Computed values

Formula & Space group & Case & Theory & Remark & Result \\
\hline
NiSi(111) slab with one Hf atom substituted at the Ni site 1.7 Å below its Ni/Si-terminated surface & - & axes b < a < c, Hf relaxes off the site & rev-vdW-DF2 & this method missed its lab check on pure metals; a host atom moved far off its site & formation energy of substitutional Hf on the Ni site, referenced to solid Hf and ferromagnetic solid Ni 0.89 eV \\
a free-standing (001) film of 6 cation layers cut from brookite (Pbca) TiO2 & - & indexed on a 9.2 × 5.4 × 5.1 Å cell, with 2 NH3 taken up on each face per 50 Å² cell & one-shot HSE06 on r2SCAN+rVV10 orbitals and geometries & not checked against measurements; sensitive to the arrangement of H; one-shot gaps come out too wide in this compound; the k-mesh can miss a band edge & electron affinity (EA) based on the bulk conduction band edge, averaged over the top and bottom surfaces 2.61 eV \\
carborundum & P6$_{3}$mc, hexagonal & Tl on Si's site at the quadruple Shockley stacking fault (4,4) on (0001), 4H polytype, Zhdanov numbers counted towards the Si face, charge -1, relative to its hexagonal site in the bulk on the polar fault's lower-energy side & HSE06 on r2SCAN geometries (VASP) & not checked against measurements; uncertain by about 0.01 eV from the potential step across the fault & E$_{site}$ (hexagonal stacking, 0.9 Å from the fault midplane toward the anion face) 0.119 eV; E$_{site}$ at d = 1.6 Å from the fault center (cation-face side, cubic layer) 0.214 eV \\
interstitial Bi in OSG (SiCOH) (a quarter of bridging linkages CH$_{2}$) & - & charge +2, Fermi level at mid-gap, mean over cells' lowest sites & PBEsol on r2SCAN geometries & not checked against measurements; the glass is a bond-switching model & dissolution energy relative to bulk Bi 5.24 eV; solution energy (atomic Bi reference) 2.34 eV \\
gaseous Mo(allyl)(CO)2 & - & name: (allyl)dicarbonylmolybdenum & B2GP-PLYP-D3(BJ)//ωB97X-D3(BJ) & not checked against measurements; a ground state's spin is unsure & vertical IP 7.40 eV; adiabatic IP 6.71 eV; electron affinity (vertical) 1.71 eV; electron affinity E(optimized neutral) − E(optimized anion) 2.05 eV \\
H-containing amorphous SiOCN (11 at.% H, simulated as Si$_{40}$O$_{40}$N$_{18}$C$_{10}$H$_{14}$) & - & reaction Si-N + HF → Si-F + H-N of one molecule with one Si-N bond, at one 1.77 Å bond picked as typical, with the attacked Si bonded to 1 O, 2 N and 1 C, and the leaving N to 3 Si at angles of 107° and 122° to the bond & PBE0-D3(BJ) on r2SCAN+rVV10 geometries & the same calculation in r2SCAN+rVV10 missed its lab check on reaction energies; the glass is a bond-switching model; the molecule splits at another bond first; the attacked bond doesn't fully break & E(product) − E(empty glass) − E(free molecule) 0.34 eV \\
LiMgPdSb & F-43m, cubic & r2SCAN structure & r2SCAN + Boltzmann transport with a constant relaxation time & this method missed its lab check on Hall coefficients for a constant mean free path; the lattice has imaginary phonons at 295 K in one or more functionals & ordinary R$_{H}$ (295 K, B → 0) 35.4 ×10⁻¹⁰ m³/C \\
non-crystalline Si$_{3}$N$_{4}$ with surface concentrations [NH$_{2}$] = 4.3 nm⁻² and [NH] = 4.3 nm⁻² & - & etch step (*N)2SiF2 + H2O(g) → (*N)SiF2(OH) + *NH (H2O breaking the Si-N back bond; once the site has reacted with 1 HF), at the Si that starts bonded to F at 1.59, F at 1.61, N at 1.73 and N at 1.75 Å, whose 1.73 Å bond breaks, 1.16 nm² cell & r2SCAN+rVV10 & one patch of a glass that a learned potential made; one site of one small amorphous model; the surface is metastable, as it has a lower form & transition-state Hirshfeld charge of the reacting nitrogen atom -0.33 e; transition-state Hirshfeld charge of the reacting oxygen atom -0.22 e; transition-state Hirshfeld charge of the reacting hydrogen atom 0.08 e \\
reaction Ru(tmm)* → Ru(CH2C(CH)CH2)* + H* on Ru/Si-terminated CsCl-type RuSi(110) & - & tmm: trimethylenemethane & optB88-vdW//rev-vdW-DF2 & the same calculation in rev-vdW-DF2 missed its lab check & forward activation barrier from the adsorbed reactant 1.20 eV \\
Zn(C2H5)(dmap) adsorbed on Cu(111) & - & dmap: 1-dimethylamino-2-propoxide & rev-vdW-DF2 & this method missed its lab check & adsorption energy (negative values indicate binding) -1.51 eV; E$_{f}$ [Zn(s)/CH$_{4}$(g)/H$_{2}$O(g)/NH$_{3}$(g)/H$_{2}$(g) references] 4.89 eV \\
Pt(111) with 3.7×10¹⁴ F/cm² on its terrace & - & etch step *PtF + *F → PtF2(g) (the Pt is an adatom, and takes F from the terrace), 1.07 nm² cell & r2SCAN+rVV10 & not checked against measurements; its electronic state is in doubt; the open-shell product is less sure; the product is barely a minimum & desorption energy (E$_{des}$) of the gas-phase product 2.39 eV \\
a-InGaZnO (In:Ga:Zn = 4:1:1) & - & O atom (bonded to 2 In, 1 Ga and 1 Zn; 3.90 Å from the defect) at interstitial H (charge -1; as H on metal; nearest metals In at 1.8 Å, In at 2.5 Å, In at 2.9 Å, Zn at 3.3 Å and Zn at 3.5 Å) & r2SCAN & such values missed their lab check; a learned potential made the glass; usually not the lowest form at this charge; includes a lasting rearrangement of the glass & nuclear quadrupole coupling constant C_Q of ¹⁷O -2.03 MHz; quadrupolar asymmetry parameter η$_{Q}$ 0.54 \\
orthorhombic Hf$_{0.5}$Zr$_{0.5}$O$_{2}$(100) film on an amorphous SiO$_{2}$ substrate & - & Si atom (bonded to 4 O at 1.58 to 1.62 Å; 5.9 Å into the amorphous SiO2 from the interface) in a stack & HSE06 ΔSCF & atoms' shifts narrowly missed their lab check; one small model of the interface; the alloy is an ordered stand-in; the frozen core made Si's shifts 12% too large in test molecules & Si 2p binding energy shift relative to the average inside the amorphous SiO$_{2}$ -0.17 eV \\
gaseous bis(N,N'-diisopropylacetamidinato)magnesium (Mg(iPr-amd)2) & - & C atom (bonded to 3 H and C; C-C 1.51 Å; one of 2 alike), isolated molecule & RPBE ΔSCF on r2SCAN+rVV10 geometries & its lab check passed, but lacked some of these elements & C 1s core-electron binding energy (CEBE) relative to vacuum after calibration to a single measured line 290.35 eV; E$_{B}$(C 1s) − E$_{B}$(C 1s of C bonded to 4 H in gas-phase CH$_{4}$) -0.49 eV \\
perovskite SrTiO$_{3}$:Ca (4 Ca_Sr per 8 f.u.) & - & one quasi-random cell, (001) film at -2% biaxial strain, space group P42mc, pseudocubic axes a ≤ b, single domain at 0 K and fixed strain & LDA & the same calculation in r2SCAN+rVV10 missed its lab check; the perovskite cell's tilts and polarity may come from its cation order; for one orientation of the dopants; the cell is polar, so this may be a frozen ferroelectric's response; omits the quantum motion that keeps real SrTiO3 non-polar & Tr(ε$_{static}$)/3 56.3; total (electronic + ionic) out-of-plane dielectric constant 37.8; static dielectric constant along a 65.6; b-axis static dielectric constant 65.6; static ε$_{r}$ along c 37.8 \\
metathesis reaction Si(CH$_{3}$)$_{4}$ + Zn(C$_{2}$H$_{5}$)$_{2}$ → Si(CH$_{2}$CH$_{3}$)(CH$_{3}$)$_{3}$ + Zn(C$_{2}$H$_{5}$)(CH$_{3}$) in the gas phase & - & - & PW6B95-D3(BJ)//ωB97X-D3(BJ) & not checked against measurements & heat of reaction ΔH at 298 K -8.6 kJ/mol \\